- monoclinic zirconia (P21/c), substitutional W on the Zr site (W_Zr), charge +1, spin 1/2, about C1 symmetry, nucleus: Zr with 7 O at 2.05 to 2.27 Å, 3.44 Å from the atom with the most spin: r2SCAN on HSE06 geometries (remark: hardly checked against measurements for such a metal; the isotropic part lacks core polarization; in a test radical the isotropic part was over 25% off the all-electron value) axial hyperfine parameter b of ⁹¹Zr (defined by A∥ = a + 2b) -1.09 MHz
- ordered Hf0.5Zr0.5O2 (Pc), La–W defect pair (La_Zr–W_Hf), polar orthorhombic phase, Hf and Zr in alternate (001) planes, charge 0, spin 1/2, about C1 symmetry, nucleus: Zr with 7 O at 2.03 to 2.26 Å, 3.48 Å from the atom with the most spin: DD-PBE0 on HSE06 geometries (remark: hardly checked against measurements for such a metal; the isotropic part lacks core polarization) axial hyperfine parameter b of ⁹¹Zr (defined by A∥ = a + 2b) -0.42 MHz